DFT results

Y4AlGaSn4 (Pmmm), 1 + 1 superlattice by HSE06 -> average DOS within approximately ±0.4 eV of the Fermi level 0.383 states/eV per atom
Ga2TeSSe (Cc) by sX-LDA -> calculated bandgap energy 2.2 eV
Cr₄CoNiB₄ (Pmmn), 2 + 2 superlattice by r2SCAN -> calculated bandgap energy 0.0 eV
ordered InSe₀.₅S₀.₅ (P4/mmm), 3 + 3 superlattice by SG4 -> average DOS within approximately ±0.4 eV of the Fermi level 0.459 states/eV per atom
Hf₃Au (P4/mmm) by WC -> average DOS within approximately ±0.4 eV of the Fermi level 0.855 states/eV per atom
Co2TeSeS2 (P21), 2 + 2 superlattice by r2SCAN (remark: doubtful: the cells may be in different spin or electronic states, so their differences needn't come from the stated change) -> density 6.455 g/cm³, average nearest-neighbor distance ⟨dNN⟩ 2.317 angstrom, a-axis lattice constant 4.867 angstrom, unit-cell parameter b 5.741 angstrom, length of lattice vector c 7.155 angstrom, mean bond length at the Se site for 4-fold coordination 2.463 angstrom
MoTe2F (R-3m) by RPA@r2SCAN (remark: doubtful: the cell's symmetry or starting geometry may have kept it from a lower structure) -> formation enthalpy -0.3 eV per atom
CdTi₂C (R3̄m) by TASK -> optical reflectivity at a wavelength of 589 nm 50.42 %, RI at 589 nm 3.034, absorption index k at 589 nm 2.864, RI at 193 nm 1.334, absorption index k at 193 nm 2.524
SrHgBi (P6₃mc) by optB88-vdW (remark: doubtful: it includes the strain energy of another functional's geometry) -> formation enthalpy -0.6 eV per atom
Sc3BiSbTe (P2/c), 2 + 2 superlattice by HSE06 -> calculated bandgap energy 0.0 eV
ZrTiSSe3 (Cm) by rVV10 -> average volume per atom 24 Å³/atom
Mg₂YLuAu₄Zn₄ (P2/c), 2 + 2 superlattice by vdW-DF-cx -> calculated bandgap energy 0.0 eV